DFT results

formula & space group & functional & result \\
\hline
Ta$_{7}$Pt intermetallic & No. 139 & r2SCAN+SOC & ΔH$_{f}$ -0.2 eV per atom \\
BaSiTeO6 & P-6c2 & HSE06 hybrid DFT & computed direct band gap 5.524 eV \\
V$_{3}$ZnCu intermetallic & No. 107 & PET-OMat-S (machine-learned potential) & Hill-averaged shear modulus G$_{H}$ 54.42 GPa; E$_{VRH}$ 145.3 GPa; single-crystal elastic constant C11 220.8 GPa; single-crystal elastic constant C12 122.1 GPa; single-crystal elastic constant C13 109.5 GPa; single-crystal elastic constant C33 202.1 GPa \\
cesium gold fluoride (Cs$_{2}$AuF) & No. 63 & HSE06 hybrid DFT & atomic volume 36 A^3/atom \\